Formula & System & Functional & Remark & Result \\
\hline
•Ge≡Ge3 defect near the HfO$_2$/Ge(001) interface & 0.7 Å into the Ge from interface 2, the lower (001) face of Ge against HfO2, total charge +1, reaction: Ge-H + H on an anion → bare Ge + H2 & HISS & one path at one site in one model; the H2 is bound to the site; a doubtful saddle; no saddle lies above both ends; not checked against measurements & forward reaction barrier 2.66 eV \\
amorphous SiO2 with 4.1 OH per nm² & reaction O-H* + O-MoCl4* → (O)2MoCl3* + HCl (later ligand exchange; following O-H* + MoCl5 → O-MoCl4* + HCl; the grafted Mo is bonded to one O and one OH of the surface), 1.45 nm² cell & r2SCAN+rVV10 & one patch of a glass that a learned potential made & q$_{Bader}$ of the reacting Mo atom at the TS 2.38 e; q$_{Bader}$ of the reacting Cl atom at the TS -0.49 e \\
adsorbate-free Mo(110) & C atom (bonded to 3 H and C) of intact adsorbed MeCHO, coverage = 0.89/nm2 & PBEsol ΔSCF on r2SCAN+rVV10 geometries & not checked against measurements & core-level C 1s binding-energy shift (relative to C bonded to 3 H and C in gaseous MeCHO, after adding the adsorbate-free surface's work function) -2.06 eV \\
gaseous LuBr2 & name: lutetium dibromide & ωB97M-V//ωB97X-D3(BJ) & not checked against measurements & vertical IE 7.01 eV; IE_ad 6.89 eV; VEA 1.71 eV; adiabatic electron affinity 1.93 eV; first VDE of the corresponding monoanion 2.02 eV \\